Computed values

Calculations on a tetragonal VMn5Ga4(1 1 0) slab in P4/mmm, #123 (4.0 Å film) with LDA (remark: doubtful) yield a work function of 4.7 eV.
Calculations on a tetragonal SrCa5Mg4(1 1 0) slab in P4/mmm, #123 (8.4 Å film) with r²SCAN yield a work function of 3.0 eV.
With HISS, we obtain for the (101) surface of Ca4Ga2N in I41/amd (9.3 Å film) a work function of 2.3 eV.
Calculations on a tetragonal Rh5Pt4(0 0 1) slab in I4/mmm, #139 (7.7 Å film) with MS1 yield a work function of 5.4 eV.
Calculations on a tetragonal Fe2Pd3Au(1 1 0) slab in P4/mmm, #123 (5.8 Å film) with PBEsol yield a work function of 5.0 eV.
Calculations on a rhombohedral In2CoNiSb2(11-20) slab in R3m, #160 (6.5 Å film) with vdW-DF-C09 yield a work function of 4.4 eV.
Calculations on the (10-10) surface of Sc3ZnGa3Ge2 in P-62m (5.9 Å film) with LDA yield a work function of 3.6 eV.
With PBEsol, we obtain for a tetragonal ScFeSi(1 0 0) slab in I4/mmm, #139 (3.8 Å film) a work function of 3.6 eV.
Calculations on the (001) surface of CaMgAuAl in C2/m (22.7 Å film) with PBEsol+D3(BJ) yield a work function of 3.3 eV.
Calculations on the (110) surface of Ta2MoCo in P4/mmm (6.7 Å film) with vdW-DF-C09 yield a work function of 4.3 eV.
Calculations on an orthorhombic Mg4La2PtAg(1 1 0) slab in Amm2, #38 (5.8 Å film) with HSE06 yield a work function of 3.4 eV.
Calculations on neutral V(Mo) (site 3 of 3) in a sheet of NbMo3S8 (36-atom cell) with HSE06 yield a work function of 6.2 eV.